[r²SCAN ΔSCF] amorphous In-Ga-Zn oxide (In:Ga:Zn = 3:2:1), nearest metal to an H on metal at an O vacancy holding one H (charge -1; with two electrons trapped on metals) (remark: not checked against measurements; a learned potential made the glass; most sites may ionize in a larger cell; some sites include a lasting rearrangement of the glass; most sites are probably less stable than at charge +1): 1σ scatter in ΔEB(Ga 2p) over 15 sites where the atom is Ga = 0.33 eV, 1σ scatter in ΔEB(In 3d) over 12 sites where the atom is In = 0.25 eV, 1σ scatter in ΔEB(Zn 2p) over 4 sites where the atom is Zn = 0.35 eV
[r²SCAN+rVV10] bare Ag(100) following fluorine adsorption, 0.8 × 10¹⁴ cm⁻² F added, simulation cell with a 1.33 nm² cross-section parallel to the surface (remark: from a provisional projection): back-bond strength as mean ICOHP before modification, Ag–Ag bonds that stay intact at surface Ag bonding to 1 added F = -0.65 eV, bond-averaged ICOHP for intact back bonds from surface Ag with 1 added F to neighboring Ag, after modification = -0.61 eV
[DFT-r2SCAN] amorphous In-Ga-Zn oxide (In:Ga:Zn = 5:1:6), Zn atom (bonded to 5 O at 2.00 to 2.17 Å), defect-free, quenched sample 5 (remark: such values missed their lab check; a learned potential made the glass; the sign means little, as η is near 1): zinc-67 quadrupolar coupling C_Q = 21.0 MHz, asymmetry parameter η of the electric field gradient tensor = 0.94
[DFT-HSE06] β-Ga₂O₃ in C2/m, monoclinic, nearest-neighbor Cl_O–C_O pair, charge 0, spin 1/2, on the O site with 3 Ga at a mean 1.91 Å and the O site with 4 Ga at a mean 2.01 Å, about Cs symmetry, nucleus: Ga with 4 O at 1.95 to 2.14 Å, 1 C at 1.97 Å and 1 Cl at 2.48 Å, 1.97 Å from the atom with the most spin, mean of 2 alike (remark: this charge is never the stable one; the isotropic part lacks core polarization): ⁶⁹Ga A-tensor eigenvalue of least magnitude = -81.6 MHz, intermediate-magnitude principal value of the ⁶⁹Ga hyperfine tensor = -95.3 MHz, ⁶⁹Ga A-tensor eigenvalue of largest magnitude = -96.6 MHz